DFT results

GaTe, isolated sheet / DFT (PBEsol) / lattice constant a: 4.053 Å / mean distance to the nearest neighbour: 2.545 Å / height between the outermost atoms: 4.969 Å / shortest distance from Te to its first shell of neighbours: 2.663 Å / longest distance from Te to its first shell of neighbours: 2.663 Å
cubic Hf$_{4}$Co$_{7}$Ge$_{6}$ [Im-3m] / DFT (PBE) / lattice constant a: 7.839 Å / density: 10.77 g/cm³ / mean distance to the nearest neighbour: 2.511 Å / shortest distance from Ge to its first shell of neighbours: 2.425 Å / longest distance from Ge to its first shell of neighbours: 2.490 Å
Bi2TiAlO6 [P4/mmm] / DFT (PBE) / lattice constant a: 3.895 Å / lattice constant c: 7.772 Å / density: 8.293 g/cm³ / mean distance to the nearest neighbour: 2.075 Å / shortest distance from Bi to its first shell of neighbours: 2.667 Å / longest distance from Bi to its first shell of neighbours: 2.837 Å
rhombohedral LiCd$_{5}$O$_{3}$F$_{5}$ [R3m], (0001)-plane biaxial strain: +0.5% / DFT (PBEsol) / lattice constant a: 6.730 Å / lattice constant c: 16.02 Å / density: 5.644 g/cm³ / mean distance to the nearest neighbour: 2.151 Å / shortest distance from O to its first shell of neighbours: 2.136 Å / longest distance from O to its first shell of neighbours: 2.243 Å